Simulation summary

We ran DFT (r2SCAN) on Ti on Zr's site in a stack of monoclinic ZrO$_{2}$(010) between TiN(001) electrodes with 5.5 more O per nm² (interface #1, 3.1 Å from the electrode's outermost atomic layer, in the monoclinic phase of ZrO$_{2}$, CN = 7 (O), 9.2×10¹³/cm²) (remark: one site in one model) and found that its Bader electron transfer from the defect to the electrode is -0.10, its shortest interatomic distance from the Ti atom to a bonded neighbor, O is 1.88 Å and its Bader charge on Ti is 2.33 e.

When a slab model of the monoclinic ZrO$_{2}$ (010) surface (P21/c, free-standing, 6 cation layers) (adsorbate density 1 NH$_{3}$/27 Å² on each face) is calculated with r²SCAN+rVV10 (remark: not checked against measurements), the mean metal–ligand bond distance ⟨d⟩ in metal layer 1 numbered from the surface and averaged over the two faces is 2.145 Å, the mean metal–ligand bond distance ⟨d⟩ in metal layer 2 numbered from the surface and averaged over the two faces is 2.143 Å and the mean metal–ligand bond distance ⟨d⟩ in metal layer 3 numbered from the surface and averaged over the two faces is 2.145 Å.

We ran DFT (r2SCAN) on bulk GaAs (F-43m) in which 1.56% of the arsenic sites are occupied by oxygen (impurity density 3.4×10²⁰ cm⁻³) (periodically doped with neutral impurities, r2SCAN cell parameters from before doping) and found that its mean Δa/a$_{0}$ (free cell) is -0.230 % and its fractional lattice constant change divided by dopant number density is -6.70 Å3.

We ran ωB97X-D3(BJ) on gaseous AlI (name: aluminium monoiodide) and found that its ZPE is 0.021 eV and its ω$_{harm}$ is 344 1/cm.

When W on Hf's site in monoclinic HfO2 (P21/c) (charge 0, spin 1, about C1 symmetry, nucleus: W with 7 O at 2.02 to 2.19 Å, part of the defect and with the most spin) is calculated with hybrid DFT (HSE06) (remark: transition-metal guests' couplings missed their lab check; much of the isotropic part may be the PAW potential's error; the PAW potential made test molecules' isotropic parts too large; the orbital term is left out, and may be large; the isotropic part lacks core polarization; in a test radical the isotropic part was over 25% off the all-electron value), the ¹⁸³W isotropic hyperfine coupling constant is -179 MHz.

When gaseous NbH4 (name: niobium tetrahydride) is calculated with ωB97M-V//ωB97X-D3(BJ), the Nb 4d AO contribution to the ionized MO (vertical ionization) is 97 % and the √⟨r²⟩ of the orbital emptied upon vertical ionization is 1.2 Å.

We ran DFT-PBEsol on F-doped Σ11 (113)[1$\bar{1}$0] symmetric tilt grain boundary in fcc Ir (area per solute atom of 0.86 nm²) (remark: only its sign in r2SCAN was checked against measurements) and found that its ΔW$_{sep}$ per solute atom (Rice-Wang), solute at the most stable site of either fracture surface, negative for embrittlement is -4.01 eV.

We ran DFT (LDA) on a coherent, periodic multilayer of rock-salt-type MgO and BeO with layers parallel to (110) ((m, n) = (1, 1) cation planes, stress σ = 0, SG P21, a$_{pc}$ ≤ b$_{pc}$) (remark: not checked against measurements; the rock-salt cell is probably only metastable) and found that its average polar displacement of Mg along a is 0.000 Å, its site-averaged Mg polar displacement δ$_{b}$ is 0.153 Å, its mean Mg polar displacement along the c axis is 0.000 Å and its point-charge polarization with formal ionic charges is 57.3 μC/cm2.